Calculated properties

formula, space group, case, functional, result
In3GaSn2, Cmmm, -, r2SCAN, In 5s partial density of states at the Fermi level per eV per In atom 0.11; In 5p partial density of states at the Fermi level per eV per In atom 0.29; Ga 4s partial density of states at the Fermi level per eV per Ga atom 0.11; Ga 4p partial density of states at the Fermi level per eV per Ga atom 0.25; Sn 5s partial density of states at the Fermi level per eV per Sn atom 0.079; Sn 5p partial density of states at the Fermi level per eV per Sn atom 0.44
Cr2Zn2Al7, C2/m, -, r2SCAN, modulus of rigidity 65.8 GPa; Young modulus 160 GPa; Poisson ratio 0.22; theoretical density 4.27 g/cm^3; hydrostatic bulk modulus 95.0 GPa; universal anisotropy factor A_U 0.18
TaRuSr2O6, Fm-3m, 99Ru Mössbauer spectrum, r2SCAN, Ru Mössbauer shift δ (w.r.t. Ru metal) -0.53 mm/s; signed quadrupole coupling constant (QCC) of Ru 0.00 mm/s
Rb2SrP2O6, C2/m, -, r2SCAN, m*_DOS (electrons) 0.62 m_0; 300 K effective density of conduction-band states N_C 1.2e+19 cm^-3; energy separation to the next conduction band 1.03 eV; effective mass of holes 1.6 m_0; valence-band density-of-states effective mass 1.7 m_0; 300 K effective density of valence-band states N_V 5.8e+19 cm^-3
NiNb2P, P21/m, -, r2SCAN, interband ε_2 at 3 eV 19; interband ε_2 at 5 eV 13
C30H34O2, P-1, -, HSE06, calculated direct band gap 4.07 eV; calculated band-gap energy (incl. SOC) 4.01 eV
In5RuLa, P4/mmm, -, r2SCAN, electric field gradient (EFG) V_zz at lanthanum nuclei -0.52 ×10²¹ V/m²; (V_xx − V_yy)/V_zz at the La site 0.00; magnitude of the La quadrupole coupling constant 2.57 MHz; La NQR frequency ν_NQR (highest line) 0.550 MHz
Ca3Co4P4, I-43m, -, r2SCAN, interband ε_2 at 0.5 eV 14; interband ε_2 at 0.75 eV 22; interband ε_2 at 1 eV 28; interband ε_2 at 1.25 eV 27; interband ε_2 at 1.5 eV 29; interband ε_2 at 2 eV 17
Be3Co, I4/mmm, -, r2SCAN, local magnetic moment on Co 1.07 Bohr magnetons
Pt8Y2B, Amm2, -, r2SCAN, elastic stiffness C44 46.0 GPa; elastic stiffness C55 55.6 GPa; elastic stiffness C66 106 GPa
LaRh3BP, Cmcm, -, r2SCAN, mean imaginary part of the interband dielectric function from 800 to 2500 nm 26
Pa2AsON, P3m1, -, r2SCAN, real relative permittivity (n² − k²) at 633 nm 12; ε″(633 nm) 5.2
SnZn4Au3La2, P-4m2, -, r2SCAN, nearest-neighbour bond length d(Au–Zn) 2.52 Å; nearest-neighbour bond length d(Zn–Sn) 2.69 Å; nearest-neighbour bond length d(La–Au) 3.35 Å
In2Cu3Pd4, C2/m, -, r2SCAN, reflectivity for light of wavelength 450 nm 51 %; reflectivity for light of wavelength 550 nm 61 %; reflectivity for light of wavelength 633 nm 66 %; reflectivity for light of wavelength 650 nm 67 %
Ce6Mg23C, Fm-3m, -, r2SCAN, absorption cross section per unit volume of a small sphere in water from 400 to 700 nm 15 μm²/μm³; absorption cross section per unit volume of a small sphere in water from 700 to 1350 nm 3.9 μm²/μm³
Zr6VBi2, P-62m, -, r2SCAN, average QTAIM charge of Zr 0.83 e; average QTAIM charge of V -1.62 e; average QTAIM charge of Bi -1.69 e
C10H13BrN2O4, P21, -, r²SCAN+rVV10 shifted to the HSE06 gap, long-wavelength limit of the optical refractive index n_∞ 1.73; optical permittivity ε_opt 2.99; refractive index n (λ = 589 nm) 1.78; long-wavelength Δn 0.216; Δn(589 nm) 0.273; reciprocal dispersive power 17
C6H6CuN5, Pmmn, -, r²SCAN+rVV10, electric field gradient (EFG) V_zz at copper nuclei 0.87 ×10²¹ V/m²; (V_xx − V_yy)/V_zz at the Cu site 0.49; magnitude of the Cu quadrupole coupling constant 4.64 MHz; Cu NQR frequency ν_NQR (highest line) 2.41 MHz
metaarsenous acid, Pna21, -, r²SCAN+rVV10, ⟨V_Bader⟩(H) 1.5 Å3; ⟨V_Bader⟩(As) 17.7 Å3; ⟨V_Bader⟩(O) 15.1 Å3
SnNa8Si6O18, R-3m, -, r²SCAN shifted to the HSE06 gap, long-wavelength limit of the optical refractive index n_∞ 1.57; optical permittivity ε_opt 2.46; refractive index n (λ = 589 nm) 1.58; long-wavelength Δn 0.016; Δn(589 nm) 0.016; reciprocal dispersive power 68
PtAgSb, F-43m, -, r2SCAN, free-carrier plasma frequency 6.82 eV; root-mean-square Fermi velocity 9.01 ×10⁵ m/s; product of resistivity and mean free path 9.61 ×10⁻¹⁶ Ω m²
SiAs2Te4, R-3m, -, r²SCAN+rVV10, reflectivity for light of wavelength 450 nm 80 %; reflectivity for light of wavelength 550 nm 77 %; reflectivity for light of wavelength 633 nm 71 %; reflectivity for light of wavelength 650 nm 69 %
Rb3AgTe2, R-3c, -, r²SCAN+rVV10, VB1–VB2 splitting 0.00 eV
RhSr2O5, Pnma, -, r2SCAN, m*_DOS (electrons) 6.9 m_0; 300 K effective density of conduction-band states N_C 4.6e+20 cm^-3; energy separation to the next conduction band of the same spin 0.00 eV; effective mass of holes 13 m_0; valence-band density-of-states effective mass 15 m_0; 300 K effective density of valence-band states N_V 1.5e+21 cm^-3